First-principles data

| crystal | symmetry | functional | remark | E_form [eV atom⁻¹] |
|---|---|---|---|---|
| CsTlClBr | P4mm | r²SCAN | doubtful: it includes the strain energy of another functional's geometry | -1.63 |
| Ta2NbMoC4 | Cm, monoclinic | PBE | - | -0.48 |
| Pd5PbSi | R3m, rhombohedral | PBE | - | -0.30 |
| NbWO4 | I-4m2 | vdW-DF-C09 | - | -2.43 |